Computed values

[RPBE//r²SCAN+rVV10] (010) surface of β-Ga2O3, hydroxylated with 5.8 terminal and 5.8 bridging OH groups per nm², following replacement of 8.7 of these groups per nm² with fluorine atoms, reaction OH(surface) + 1/2 F2(g) → F(surface) + 1/2 O2(g) + 1/2 H2(g), periodic surface cell, 1.37 nm² in area (remark: not checked against measurements; a rebuilt layer, which a real surface needn't reach): integral reaction energy at this coverage, averaged from zero coverage = -0.64 eV
[rev-vdW-DF2//r²SCAN+rVV10] HCl-adsorbed a-InGaZnO4 (12.0 HCl/nm², initially bare surface), reaction HCl(g) → HCl(surface, split or whole), periodic surface cell, 1.16 nm² in area (remark: not checked against measurements; a rebuilt layer, which a real surface needn't reach; one patch of a glass that a learned potential made): integral reaction energy at this coverage, averaged from zero coverage = -1.34 eV, mean energy of reaction for raising the coverage from 7.7 per nm² to this value = -0.98 eV
[RPBE//r²SCAN+rVV10] rearranged F-bearing amorphous Al2O3 surface in which 2.7 O atoms per nm² have each been replaced by 2 F, reaction O(surface) + 2 HF(g) → 2 F(surface) + H2O(g), periodic surface cell, 1.11 nm² in area (remark: not checked against measurements; one patch of a glass that a learned potential made): integral reaction energy at this coverage, averaged from zero coverage = -1.18 eV, mean energy of reaction for raising the coverage from 1.8 per nm² to this value = -1.31 eV
[RPBE//r²SCAN+rVV10] Ru(0001), with a quarter layer of O in hcp hollows (2×2), after adsorbing 23.8 F per nm², reaction F(g) → F(surface), 1.01 nm² cell (remark: r2SCAN+rVV10 missed its lab check; a rebuilt layer, which a real surface needn't reach): integral reaction energy at this coverage, averaged from zero coverage = -3.06 eV
[HSE06//r²SCAN+rVV10] clean p(2×2)-reconstructed Si(100) surface with asymmetric (buckled) dimers after uptake of 5.1 H atoms/nm², reaction H(g) → H(surface), periodic surface cell, 1.18 nm² in area (remark: r2SCAN+rVV10 missed its lab check on metals): integral reaction energy at this coverage, averaged from zero coverage = -3.34 eV
[RPBE//r²SCAN+rVV10] initially clean NiAl(110) after adsorption of 1.1 S atoms per nm², reaction S(g) → S(surface), periodic surface cell, 0.92 nm² in area (remark: r2SCAN+rVV10 missed its lab check): integral reaction energy at this coverage, averaged from zero coverage = -4.33 eV
[r²SCAN+rVV10] initially bare RuAl(110), after adsorbing 16.0 Br per nm², reaction 1/2 Br2(g) → Br(surface), 1.00 nm² cell (remark: this method missed its lab check; a rebuilt layer, which a real surface needn't reach; r2SCAN+rVV10's magnetism here may be an artefact): integral reaction energy at this coverage, averaged from zero coverage = -1.50 eV, mean energy of reaction for raising the coverage from 12.0 per nm² to this value = -0.56 eV
[rev-vdW-DF2//r²SCAN+rVV10] AlN(10-10), with one F on each top Al and one H on each top N, after replacing 6.5 N per nm² by 3 F each, reaction N(surface) + 3 HF(g) → 3 F(surface) + NH3(g), periodic surface cell, 0.93 nm² in area (remark: not checked against measurements; a rebuilt layer, which a real surface needn't reach): integral reaction energy at this coverage, averaged from zero coverage = -3.03 eV, mean energy of reaction for raising the coverage from 4.3 per nm² to this value = -3.75 eV